Simulation summary

compound  system  theory  remark  result
sinoite (Si2N2O)  P at the Si position, C1-symmetric defect with net charge +1  HSE06 at r2SCAN's lattice  -  bond length P-O (at the defect) 1.558 Å
m-ZrO2  C_i migration, path: the lowest for long-range travel within one plane, charge -2  DFT (r2SCAN)  a rival form or path lies close; not checked against measurements  migration barrier at a hydrostatic volume change of -1.5% 1.909 eV; migration barrier at +2% biaxial strain in the (001) plane 1.639 eV; migration barrier at -1% strain under uniaxial stress along [100] 1.994 eV
C2H3N3 in aqueous solution  singlet, protonated at ring N; ligand, in any protonation state: 1,2,3-triazole  B3LYP-D4/C-PCM with 12 explicit outer waters  -  mean number of hydrogen bonds donated to the outer waters 1; mean number of hydrogen bonds accepted from the outer waters 2.3
S substituting for Si at the (110) twin boundary in MnP-type NiSi  substituting on the most compressed Si site, one solute atom per 0.68 nm²  DFT (r2SCAN)  not checked against measurements  segregation energy from a substitutional site in bulk NiSi (negative if bound) 0.19 eV
amorphous phase of In-Ga-Zn-O with 5:1:3 cation stoichiometry  O atom (neighbours Zn at 1.97 Å (which has 4 O), Zn at 2.03 Å (4 O), In at 2.14 Å (5 O), In at 2.19 Å (5 O)), pristine, quenched model 3, 1 eV broadening, energies calibrated against the measured ZnO peak  r2SCAN with half a core hole  such values missed their lab check; a learned potential made the glass  onset of the O K-edge absorption (where the cross-section reaches 0.25 Mb) 531.68 eV; centroid of the O K-edge absorption (over 528 to 548 eV) 538.70 eV; peak energy of the O K-edge absorption (1st of 3 peaks) 533.4 eV; peak energy of the O K-edge absorption (2nd of 3 peaks) 539.3 eV; peak energy of the O K-edge absorption (3rd of 3 peaks) 545.5 eV
adsorbate-free Cu(111)  Ti atom (bonded to 4 Br, and to 3 Cu of the surface) of intact adsorbed TiBr4, surface coverage 1.14 nm⁻²  r2SCAN+rVV10  -  shortest bond length Ti-Br 2.50 Å; longest bond length Ti-Br 2.56 Å; shortest bond length Ti-Cu (to the surface) 2.32 Å; longest bond length Ti-Cu (to the surface) 3.19 Å; height above the adsorbate-free surface's top heavy atom 2.1 Å
amorphous phase of In-Ga-Zn-O with 1:2:1 cation stoichiometry  O atom (bonded to 2 In and 1 Ga at 1.84 to 2.13 Å), non-defective cell, melt-quench realization 3  HSE06 on r2SCAN geometries  such values missed their lab check; a learned potential made the glass; the sign means little, as η is near 1  quadrupole coupling C_Q of ¹⁷O 5.04 MHz
indium gallium oxide (amorphous, 1 In per 1 Ga)  In atom (bonded to 5 O; 3.50 Å from the defect) at interstitial H (charge +1; as a hydroxyl; nearest metals In at 2.7 Å, Ga at 2.7 Å, In at 2.7 Å, Ga at 2.8 Å and In at 2.9 Å)  HSE06 on r2SCAN geometries  such values missed their lab check, which had only other elements; a learned potential made the glass; includes a lasting rearrangement of the glass  quadrupole coupling C_Q of ¹¹⁵In 296 MHz